{"formula": "TaMo2", "sg": "I4/mmm", "xc": "PBEsol", "bulk modulus [GPa]": 260}
{"formula": "LuHgSn", "sg": "F-43m", "xc": "PBEsol", "bulk modulus [GPa]": 64}